DFT results

[r2SCAN] CaPt3ZnAl (P2/m): formation enthalpy = -0.9 eV/atom
[BEEF-vdW] Al5As3Sb2 (Imm2): formation enthalpy = -0.3 eV/atom
[r2SCAN] YAgSe2 (P2/m): formation enthalpy = -1.4 eV/atom
[PET-MAD-S 1.6 (machine-learned potential)] K4ZnSb2 (potassium zinc antimonide) (R-3m): formation enthalpy = -0.6 eV/atom